Computed values

Task: estimate the PET-OMat-S (machine-learned potential) result for RhCoAl2 (Pm-3m).
Answer: Hill shear modulus 93.33 GPa, Hill-averaged Young's modulus 238.7 GPa, highest Γ-point phonon frequency of the simulation cell 389.4 cm-1, relative energy vs. Fm-3m ordering -10.65 meV/atom, Hill-averaged Poisson ratio 0.279 and polycrystalline longitudinal elastic wave velocity vl 6.543 km s⁻¹

Q: What does DFT (r2SCAN) give for Ti3MoPd2 (P-3m1)?
A: The average DOS within approximately ±0.4 eV of the Fermi level is 0.943 states/eV per atom.